- Y2Co3IrP4 in P-4m2: r²SCAN Fermi-level density of states 0.29 per eV per atom
- HfV6P4 in P-6m2: r²SCAN Fermi-level density of states 0.56 per eV per atom
- U3Fe4Ge4 in Immm: r²SCAN Fermi-level density of states 0.88 per eV per atom
- LaYCuZn in F-43m: r²SCAN Fermi-level density of states 0.66 per eV per atom